harmonic transition-state theory on RPBE//rev-vdW-DF2 predicts that the reaction CH3CH2OH* → CH3CHOH* + H* on Ru(0001) precovered with 1.9 chd per nm² (1.59 nm² cell, chd: 1,3-cyclohexadiene) (remark: the reactant is unbound in this method, so this means little) has a log10(k$_{f}$/s⁻¹) at 200 °C of 3.7, a log10(k$_{f}$/s⁻¹) at 300 °C of 5.2 and a log10(k$_{f}$/s⁻¹) at 400 °C of 6.3.

harmonic transition-state theory on r²SCAN+rVV10//rev-vdW-DF2 gives the reaction Rh(C2H4)2(acac)* → Rh(CH3C(O)CHC(CH2)O)(C2H4)2* + H* on Rh(111) precovered with 10.2 O per nm² (1.57 nm² cell, acac: acetylacetonate) (remark: the same calculation in rev-vdW-DF2 missed its lab check on clean surfaces' barriers; the energy of spin polarization is rev-vdW-DF2's; includes a transfer of charge that depends on the cell, and is probably overstated; the slab's lower magnetic state isn't used; may be too fast, as any rise to the separated fragments isn't counted) a log10(k$_{f}$/s⁻¹) at 200 °C of 2.8, a log10(k$_{f}$/s⁻¹) at 300 °C of 4.5 and a log10(k$_{f}$/s⁻¹) at 400 °C of 5.7.

harmonic transition-state theory on rev-vdW-DF2 predicts that Ir(CH$_{2}$CHCH$_{2}$)(CO)$_{3}$* → Ir(CH$_{2}$CHCH)(CO)$_{3}$* + H* on Ir(211) precovered with 2.2 CH$_{2}$CHCH$_{2}$/nm² (1.82 nm² cell) (remark: this method missed its lab check on clean surfaces' barriers; it may split as it lands; may be too fast, as any rise to the separated fragments isn't counted) has a log10(k$_{f}$/s⁻¹) at 200 °C of 7.6, a log10(k$_{f}$/s⁻¹) at 300 °C of 8.5 and a log10(k$_{f}$/s⁻¹) at 400 °C of 9.1.

harmonic transition-state theory on RPBE//rev-vdW-DF2 predicts that MoCl$_{4}$* → MoCl$_{3}$* + Cl* on Mo(110) precovered with 3.6 C$_{2}$H$_{5}$/nm² (1.12 nm² cell) (remark: it may split as it lands; may be too fast, as any rise to the separated fragments isn't counted; further bonds break past the saddle) has a log10(k$_{f}$/s⁻¹) at 200 °C of 13.0, a log10(k$_{f}$/s⁻¹) at 300 °C of 13.1 and a log10(k$_{f}$/s⁻¹) at 400 °C of 13.1.